Calculated properties

InGa3(100) surface [I4/mmm], slab thickness = 4.1 Å
functional: PBEsol
remark: doubtful
density of states within about 0.2 eV of the Fermi energy: 0.398 states/eV per atom

AgCu6 [Immm], (100) surface, 3.9 Å film
functional: HISS
density of states within about 0.2 eV of the Fermi energy: 0.242 states/eV per atom

HfNi7As2(100) surface [I4/mmm], slab thickness = 3.7 Å
functional: r2SCAN
density of states within about 0.2 eV of the Fermi energy: 0.390 states/eV per atom

Sc3As2S(10-10) surface [P-3m1], slab thickness = 9.8 Å
functional: r2SCAN
density of states within about 0.2 eV of the Fermi energy: 0.707 states/eV per atom

HfZr5In4 [P4/mmm]
functional: WC
density of states within about 0.2 eV of the Fermi energy: 0.814 states/eV per atom

La2Co2Ge2N(010) surface [C2/m], slab thickness = 9.8 Å
functional: HSE06
density of states within about 0.2 eV of the Fermi energy: 0.552 states/eV per atom

ZrAu2Ga(110) surface [Fm-3m], slab thickness = 7.0 Å
functional: PBEsol+SOC
remark: doubtful
density of states within about 0.2 eV of the Fermi energy: 0.687 states/eV per atom

Hf3Se4(110) surface [C2/m], slab thickness = 13.7 Å
functional: PBEsol
density of states within about 0.2 eV of the Fermi energy: 0.542 states/eV per atom

AlBiS2 [P2/c]
functional: HSE06
density of states within about 0.2 eV of the Fermi energy: 0.087 states/eV per atom

Ti3Mo2Pt(010) surface [Cmmm], slab thickness = 13.2 Å
functional: r2SCAN
density of states within about 0.2 eV of the Fermi energy: 0.999 states/eV per atom

NiTi(100) surface [Pnma], slab thickness = 10.2 Å
functional: r2SCAN+rVV10
density of states within about 0.2 eV of the Fermi energy: 0.903 states/eV per atom

MgLaZnIn2(100) surface [I-4m2], slab thickness = 9.0 Å
functional: PBEsol
density of states within about 0.2 eV of the Fermi energy: 0.603 states/eV per atom